First-principles data

Calculations on Si migration along the Si¹⁺–O–Si⁴⁺ path at the Si(110)/SiO2 interface (model A, across 28, ∠Si–O–Si = 150°) with PET-MAD (a learned potential) yield a migration energy of 2.15 eV. With HSE06 (VASP, on relaxed structures, arrangements: 3, test path: True), we obtain for the B hop at Si(110)/SiO2 (interface model A, path Si¹⁺-O-Si⁴⁺, across #34, Si-O-Si = 164°, strain ε = +0.7%) a migration energy of 0.98 eV.